DFT results

monoclinic Cs3HoEr2S6 (C2/m)
functional: r2SCAN+rVV10
hole effective mass along the a axis: 0.68 m_e
effective hole mass parallel to b: 0.68 m_e
effective hole mass along the ab-plane normal: 5.0 m_e

tetragonal Na3Li2I3Br2 (I4/mmm)
functional: r2SCAN+rVV10
in-plane (ab) hole effective mass: 1.4 m_e

Mg2AuInSe4 (I-42m)
functional: r2SCAN+rVV10
in-plane (ab) hole effective mass: 0.87 m_e
mh* (∥ c): 1.7 m_e

rhombohedral SnTaV3O12 (R3c)
functional: r²SCAN
in-plane (ab) hole effective mass: 4.6 m_e
mh* (∥ c): 4.2 m_e

rhombohedral ordered Rb0.8Na0.2H (R-3m)
functional: r²SCAN
in-plane (ab) hole effective mass: 1.9 m_e
mh* (∥ c): 1.9 m_e

Ba8Al10O5(BO3)12 (P-1)
functional: r²SCAN
effective mass of holes at 3° to the c-axis: 11 m_e
effective hole mass along a direction tilted 2° from the normal to the b–c plane: 26 m_e

orthorhombic TlLu2F7 (Cmmm)
functional: r²SCAN
effective hole mass parallel to b: 5.7 m_e
hole effective mass along the a axis: 7.4 m_e
mh* (∥ c): 13 m_e

monoclinic Ra2AcRuO6 (C2/m)
functional: r²SCAN
effective hole mass parallel to b: 2.1 m_e
mh* (∥ c): 2.4 m_e
hole effective mass perpendicular to the bc plane: 30 m_e

h-erbium manganite
functional: r2SCAN+U
in-plane (ab) hole effective mass: 4.5 m_e
mh* (∥ c): 20 m_e

C4H6DyFO6 (C2/m)
functional: r2SCAN+rVV10
effective mass of holes at 17° to the c-axis: 6.2 m_e
effective hole mass parallel to b: 8.3 m_e
effective hole mass along a direction tilted 17° from the normal to the b–c plane: 24 m_e

orthorhombic C16H16O7 (Fdd2)
functional: r2SCAN+rVV10
mh* (∥ c): 10 m_e
hole effective mass along the a axis: 10 m_e
effective hole mass parallel to b: 40 m_e

K2NaEuCl6 (R-3m)
functional: r2SCAN+rVV10
in-plane (ab) hole effective mass: 3.7 m_e
mh* (∥ c): 6.5 m_e